DFT results

| crystal | space group | case | method | remark | result |
|---|---|---|---|---|---|
| Zn2SSe | #115 | In substitutional on Zn (InZn) (next to 4 S), substituted fraction x = 1/16 | SCAN | - | calculated largest energy gap near the Fermi level 1.656 eV; calculated E_LUMO − E_HOMO 0.000 eV |
| BaMn2P2 | #139 | Se substitutional on P (SeP), substituted fraction x = 1/10 | DFT (PBEsol) | - | a 3.753 angstrom; c-axis lattice parameter 12.67 angstrom; average distance from the impurity site to the 4 nearest atoms 2.343 angstrom; ΔV/V (per-atom volumes) 0.663 % |
| TiSnSe4 | #164 | neutral antisite Ti on the Sn sublattice (TiSn), 24-atom cell, μ_i = μ_i(pure element) | SevenNet-l3i5 (machine-learned potential) | doubtful: it includes the strain energy of another functional's geometry | energy of formation -2.7 eV |
| InGaP2 | P3m1 | (11-20) surface, 6.0 Å film | HSE06@PBE | - | ionisation energy 5.9 eV |